Calculated properties

At the transition-state theory on optB88-vdW//r2SCAN+rVV10 level, the reaction [C5H7O2]* + Ru(chd)(CO)3 → [C5H7O2]Ru(chd)(CO)2* + CO (Ru(chd)(CO)3 = tricarbonyl(1,3-cyclohexadiene)ruthenium) at a full inhibitor layer of acetylacetone (enol) (bound by Hacac + NH2* → C5H7O2* + NH3; 3.4 per nm²), less one molecule per cell, on amorphous Si3N4 with 4.3 NH2 and 4.3 NH per nm² (1.16 nm² cell, gas at 10 Pa) (remark: not checked against measurements; a lower path may exist; from a constrained structure, not a true saddle; its edge-sharing tetrahedra may be unusually reactive; one patch of a glass that a learned potential made; the slab has a lower form; with estimated vibrations) shows an activation energy of the reaction from the adsorbed state, from the local Arrhenius slope at 250 °C of 1.83 eV, a decadic logarithm of the rate coefficient in s⁻¹ for reaction out of the adsorbed state at 250 °C of -4.2, a log10 of the back-reaction rate constant in s⁻¹ at 250 °C of 9.2 and a log10 of the probability of reaction per gas-surface collision at 250 °C of -13.9.